Computed values

RPBE//rev-vdW-DF2 gives *SiFI → *SiI + *F on Mo$_5$Si$_3$(110) (Si-terminated) a barrier height from the adsorbed reactant to the transition state of 0.84 eV.
HSE06 ΔSCF on r2SCAN+rVV10 geometries gives a C atom (in C3H9Al; bonded to 3 H and Al; C-Al 1.96 Å; one of 2 alike) of the adsorbed product of the step O-SiMe3* + Al2Me6 → O-Al2Me5* + SiMe4 (earlier: SiMe3(NMe2) binds at O-H and loses NMe2 as HNMe2) on (101)-oriented α-cristobalite SiO$_2$ with a single-silanol surface concentration of 4.9 × 10¹⁴ cm⁻² (coverage 0.61 per nm²) (remark: not checked against measurements; the product may have lower forms) a core-level C 1s binding-energy shift (relative to C bonded to 3 H and Al in gaseous Al2Me6) of -0.19 eV.
r2SCAN with semicore states predicts that a Zn atom (bonded to 4 O at 1.93 to 2.09 Å) in non-crystalline Ga-Zn oxide of metal composition Ga:Zn = 1:5 (defect-free, quenched sample 7) (remark: such values missed their lab check; a learned potential made the glass) has a ⁶⁷Zn NQCC (C_Q) of -19.1 MHz.
ωB97X-D3(BJ) (ωB97X-V for some structures) gives the reactant complex of the gas-phase protolysis Ni(acac)2 + HCOOH → Ni(HCOO)(acac) + Hacac (triplet; Hacac: acetylacetone (enol), acac: acetylacetonate) (remark: a ground state's spin is unsure) a ΔS with respect to the free reactants at 298 K and 1 bar of -171.7 J/(mol K).
rev-vdW-DF2 predicts that AlH(CH$_3$)$_2$ on NiAl(110) (Al/Ni termination) precovered by N,N′-dimethylacetamidinate at 3.0 per nm² (1.64 nm² cell, Me-amd: N,N'-dimethylacetamidinate) has a net Bader charge of the adsorbate of -0.04 e, a ΔWF on adsorption of 0.17 eV and a highest unscaled harmonic adsorbate frequency ω$_{max}$ of 3030 cm-1.
HISS predicts that complex of one oxygen vacancy and 2 hydrogen atoms near the a-HfO$_2$/a-InGa$_3$Zn$_2$O$_8$ interface (0.7 Å into the amorphous InGa3Zn2O8 from interface 1) (remark: one site in one model; one charge is only metastable; the passivant doesn't stay bonded at the defect; includes a wider rearrangement of the stack; the same calculation in HSE06 missed its lab check) has an ε(+4/+3) − E$_{VBM}$, a-InGa$_3$Zn$_2$O$_8$ of 5.30 eV.
LAK on r2SCAN geometries gives an O atom (bonded to 3 In and 1 Zn at 1.99 to 2.28 Å) in non-crystalline In-Zn oxide of metal composition In:Zn = 1:1 (defect-free, quenched sample 5) (remark: such values missed their lab check; a learned potential made the glass) a ¹⁷O C_Q of -1.85 MHz.
r2SCAN+rVV10 predicts that the reaction Si-O + NH3 → Si-NH2 + H-O of one molecule with one Si-O bond in amorphous-phase HfSiO$_4$ (at one 1.59 Å bond picked as typical, with the attacked Si bonded to 4 O, and the leaving O to 1 Si and 1 Hf at an angle of 157° to the bond) (remark: barely checked against measurements; a learned potential made the glass; other bonds change too; probably about 0.2 eV too low, to judge by coupled cluster on molecules; the search is unsure in glasses with a metal; includes the molecule's move from another atom, where it may react more easily; the attacked bond doesn't fully break; a higher saddle may lie on the way) has a ΔE‡ relative to the molecule's lowest minimum beside the bond of 3.29 eV.
r2SCAN+rVV10 gives the band of the Al-O stretch of OH bonded to two Al (4 modes per cell) at the reacting site after the step O-H* + MoOCl4 → O-MoOCl3* + HCl on hydroxylated α-Al2O3(0001), with 15.3 bridging OH per nm² (1.4 nm² cell) (remark: the product may have lower forms; less sure, as it couples to atoms that were held) a band composition (share of the assigned motion) of 68 %.
r²SCAN predicts that interstitial Ni at the Ga core of the Lomer edge dislocation in GaAs (F-43m) (Burgers vector 1/2⟨110⟩, line along ⟨110⟩, glide plane (001), core structure: 5/7 ring, one defect per 16.0 Å of line) (remark: the crystal between the cell's cores is strongly sheared) has a shortest interatomic distance to Ni at the core in charge state +1 of 2.31 Å, a net atomic charge of Ni at the dislocation core from Löwdin population analysis, charge state +1 of 0.64 e, a Hirshfeld moment on the Ni atom at the dislocation core (q = +1) of 0.49 μ_B, a distance of the lowest-energy site from the dislocation core centre, charge state +1 of 2.4 Å and a Voronoi excess volume, before segregation, of its most favourable core site at charge +1 of 2.2 %.
rev-vdW-DF2//r2SCAN+rVV10 predicts that the removal of one surface atom as MoBr4(g) on initially bare Mo(100), after adsorbing 10.1 Br per nm² (0.79 nm² cell) (remark: not checked against measurements; an upper bound; r2SCAN+rVV10's magnetism here may be an artefact) has an energy required for removal at the least strongly held site found, any ligands being taken from the surface of 5.51 eV.
B3LYP-D4/C-PCM gives the first transition state in the aqueous cleavage of the B-O bond of B(OH)2-OSi(OH)3 (a cluster model of borosilicate glass) by HF2⁻ (no further explicit waters, etchant at 1 mol/L, associative path; at this point: B-F forms and H transfer) a d(B–O) for the bond to the leaving group of 1.415 Å, an imaginary frequency magnitude of 276 cm-1, a forming B–F bond distance of 1.884 Å and an angle between the incoming and leaving groups at the reaction center of 99 degrees.
r2SCAN+rVV10 predicts that layered hexagonal (held flat) AlN with Be on 8.33% of the cation sites and Si on 8.33% of the cation sites (stress-free, one quasi-random Al40Be4Si4N48 cell) has an effective coordination number of N of 4.4 and a mean interatomic distance from N to its bonded neighbors of 1.911 Å.
optB86b-vdW on r2SCAN geometries gives Mo substituting for Si in Ni$_2$Si (Pnma) (rich limits set by the pure elements or spontaneous vacancies, ignoring other compounds) (remark: not checked against measurements) a solution energy of Mo under Ni-rich conditions, relative to bulk Mo of 1.12 eV and a solution energy of Mo under Si-rich conditions, relative to bulk Mo of 2.73 eV.
DD-PBE0 on HSE06 geometries predicts that In on Hf's site in HfO2 (Pca21) (charge +1, spin 1, about C1 symmetry, nucleus: O with 3 Hf at 2.06 to 2.15 Å, 2.73 Å from the atom with the most spin) (remark: a lower, rearranged state exists; the electron may be partly the host's own) has an isotropic hyperfine parameter a for ¹⁷O of -2.94 MHz, an anisotropic ¹⁷O hyperfine coupling constant b (A∥ = a + 2b) of -4.14 MHz, an oxygen-17 quadrupole coupling constant (QCC) of 1.01 MHz and a Voronoi spin population of the atom of 0.046 electrons.
rev-vdW-DF2 predicts that an ordered monolayer of C6H6O (R-OH → RO* + H*, R = phenyl, H* on a surface anion) on bare RuO2(110) (5.1 molecules per nm², 2 per cell) (remark: not checked against measurements; r2SCAN+rVV10's magnetism here may be an artefact; without spin, though the layer may be magnetic) has a per-molecule reaction energy ΔE$_r$ (from the uncoated surface and gaseous reactant, ΔE$_r$ < 0 favorable) of -1.73 eV and an area-normalized reaction energy with respect to the uncoated substrate and the vapor (negative values favorable) of -8.8 eV/nm².
HSE06 on r2SCAN geometries predicts that an O atom (bonded to 2 In and 1 Zn; to 3 In and 1 Zn without the defect; 3.69 Å from the defect) at an O vacancy holding one H (charge -1; as H on metal; the missing O was bonded to 2 In and 2 Zn; nearest metals In at 1.7 Å, Zn at 1.9 Å, In at 2.1 Å, Zn at 2.4 Å and Ga at 3.4 Å) in InGaZnO$_4$ (amorphous, quench rate = 3 K/ps) (remark: such values missed their lab check; a learned potential made the glass; it may ionize in a larger cell; metals trap two of the electrons, and in HSE06 such forms are almost never as stable as charge +1) has a ¹⁷O C_Q of 4.95 MHz.
ωB97M-V//r2SCAN+rVV10 predicts that the reaction Al(CH3)3(g) → Al(CH3)2* + CH3* (dissociative adsorption; Al(CH3)2 goes to the Ga rest atom and CH3 to the Ga adatom) at an adatom and the nearest rest atom (bare Ga and bare Ga) on clean GaN(0001) with a 2×2 Ga-adatom reconstruction (1.05 nm² cell) (remark: r2SCAN+rVV10 missed its lab check on barriers; a higher saddle may lie on the way; the saddle covers only a later part of the step; the saddle covers only part of the step) has a reverse activation energy of 0.19 eV.
rev-vdW-DF2 gives a single Zn adatom on uncoated TaC(100) (remark: the same calculation in r2SCAN+rVV10 missed its lab check on metal adatoms) an adsorption energy relative to the free atom (negative = bound) of -0.484 eV.
r²SCAN gives one impact of a neutral 15 eV He atom on uncovered W(100) substrate (incident along the normal, on a line that passes 1.18 Å from W at the top and 1.37 Å from W 1.5 Å below the top, slab at 0 K) (remark: not checked against measurements; a longer run might end differently; one trajectory, not a mean; too near zero to tell its sign) a lasting energy change of the relaxed slab holding the He and whatever left it, at rest, relative to the untouched slab and the free projectile of 0.28 eV.
PBEsol on HSE06 geometries predicts that Al on Zr's site next to Sc on Zr's site in monoclinic ZrO2 (P21/c) (charge -1, spin 1/2, about C1 symmetry, nucleus: O with 1 Al at 1.86 Å and 2 Zr at 2.04 to 2.16 Å, 2.66 Å from the atom with the most spin) (remark: this charge is never the stable one) has an isotropic hyperfine parameter a for ¹⁷O of -6.30 MHz, an anisotropic ¹⁷O hyperfine coupling constant b (A∥ = a + 2b) of -11.7 MHz, an oxygen-17 quadrupole coupling constant (QCC) of -0.84 MHz and a Voronoi spin population of the atom of 0.074 electrons.
r2SCAN with HSE06 band edges gives an interstitial Li atom in Al$_8$SbAs$_7$ (F$\bar{4}$3m) (an ordered alloy, with the pure elements as reservoirs) (remark: a lower state may be missing; not checked against measurements) a formation energy ΔE$_f$ with the Fermi level at the center of the bandgap of -0.58 eV and a most stable charge state with the Fermi level at midgap of 1 e.
HSE predicts that an interstitial Ar atom in Al$_7$BN$_8$ (Cm) (an ordered alloy) (remark: the carriers may be the host's own; a lower state may be missing; a charge may not be stable; this method missed its lab check on levels) has a zero-phonon line energy E$_{ZPL}$ for capture of a hole by the defect with charge -1 of 3.83 eV, a relaxation energy for hole capture in charge state -1 of 1.96 eV, a mean energy of the phonons coupled to hole capture by a centre of charge -1 of 71 meV, a classical activation energy for non-radiative capture of a hole by the defect with charge -1 of 0.44 eV, an emission peak energy for radiative hole capture in charge state -1 of 1.86 eV and a spectral width of the emission at T = 300 K (h⁺ capture, initial q = -1) of 0.94 eV.
ωB97M-V//ωB97X-D3(BJ) gives the gas-phase dissociation AsH2(hmds)⁺ → AsH2⁺ + hmds (hmds: bis(trimethylsilyl)amido) (remark: not checked against measurements) a 0 K dissociation energy of 4.42 eV.
HSE gives an adatom of Cl on free-standing monolayer GeSe (puckered) (remark: not checked against measurements) a binding energy of the free neutral atom to the sheet (positive if bound) of 1.96 eV.
r2SCAN+rVV10 predicts that the reaction SiH4 → SiH3* + H* (dissociative adsorption) on Au(111) surface, no adsorbates or surface termination groups (1.16 nm² cell) (remark: this method missed its lab check on barriers) has an activation energy from the adsorbed state of 0.35 eV, a transition-state energy relative to the separated reactants of 0.03 eV, a reverse activation energy of 0.40 eV and an overall energy barrier (largest rise from any state to a later one) of 0.35 eV.
CCSD(T)//ωB97X-D3(BJ) gives the gas-phase dissociative ionization e⁻ + NiCl2(NHMe2) → NiCl(NHMe2)⁺ + Cl + 2 e⁻ (remark: not checked against measurements) a thermochemical reaction threshold ΔE(0 K) of 10.99 eV.
ωB97M-V//ωB97X-D3(BJ) predicts that the gas-phase dissociation Zn(SMe)2⁺ → Zn(SMe) + SMe⁺ (rearranged) (remark: not checked against measurements) has a 0 K dissociation energy of 2.44 eV.
HSE06 on r2SCAN geometries predicts that an O atom (bonded to 2 In and 2 Zn; to 2 In and 1 Zn without the defect; 2.73 Å from the defect) at interstitial H (charge -1; as a hydroxyl; nearest metals Zn at 2.6 Å, Zn at 2.6 Å, In at 2.6 Å, In at 2.8 Å and In at 2.8 Å) in amorphous phase of In-Ga-Zn-O with 2:1:3 cation stoichiometry (remark: such values missed their lab check; a learned potential made the glass; it may ionize in a larger cell; metals trap two of the electrons, and in HSE06 such forms are almost never as stable as charge +1; includes a lasting rearrangement of the glass) has a ¹⁷O C_Q of -2.93 MHz.
HSE06 ΔSCF on r2SCAN geometries gives a La–W defect pair ($\mathrm{La_{Zr}}$–$\mathrm{W_{Hf}}$) in HfZrO$_4$ (Pc) (polar orthorhombic phase, Hf and Zr in alternate (001) planes, charge +1, atom: O with 1 W at 1.88 Å, 1 Zr at 2.19 Å and 1 La at 2.28 Å, 1.9 Å from the defect) (remark: such values missed their lab check) an O 1s core-level shift relative to the same site in the perfect crystal of 0.71 eV and an O 1s BE shift referenced to the mean over O sites in the pristine host of 0.47 eV.
DD-RSH-CAM predicts that interstitial Mo in MgZn7Se8 (F-43m) (an ordered alloy) (remark: a lower state may be missing; a further charge may be stable; this method missed its lab check) has a maximum stable charge state of 3 e and a lowest thermodynamically stable charge state of 0.00 e.
r2SCAN+rVV10 predicts that wurtzite-structure GaN containing 4.17 at.% magnesium and 4.17 at.% tin relative to total cations (stress-free, one quasi-random Ga44Mg2Sn2N48 cell, lowest unconstrained path found for polarization reversal in 48 formula units) has an average volume per cation in the transition-state structure of 23.56 Å³, a c/a ratio at the transition state of 1.643 and a calculated electronic band gap (at the transition state) of 2.0 eV.